LDA gives N_O in monoclinic cesium trifluoromethoxide (CsCOF3) (P2_1/c) (on 1 of 4 sublattice sites) (remark: doubtful: it includes the strain energy of another functional's geometry) a substitution energy of 5.57 eV.
r2SCAN gives Co2NiPd2Pt5Cu6 (P1) an average distance between Pd and its 12 nearest neighbours of 2.702 Å.
optB88-vdW predicts that monoclinic La4B2N5 (C2/m) has a density of states within about 0.4 eV of the Fermi energy of 0.131 states/eV per atom.
HSE06 predicts that the (101) facet of tetragonal Zn3Zr2Sc (P4/mmm) (film 12.4 angstroms in thickness) has a density of states within about 0.2 eV of the Fermi energy of 0.576 states/eV per atom.
PBEsol predicts that the (0001) facet of rhombohedral W4Ti3 (R-3m) (film 6.3 angstroms in thickness) has a specific surface energy of 3.48 J/m2.
HSE06 gives a (100) film of V5Mo2 (about 9 Å thick ({332} on the underlying cubic axes)) a workfunction of 3.84 eV.
r2SCAN+D3(BJ)-ATM predicts that a neutral Au-on-As antisite in SrAu4As2 (P42/mnm) (28-atom cell, from the pure elements) has a defect formation energy of 0.05 eV.
HSE12 predicts that an atomically thin sheet of orthorhombic WSTe (Pmma) (2-layer-thick film) has a computed energy band gap of 1.80 eV.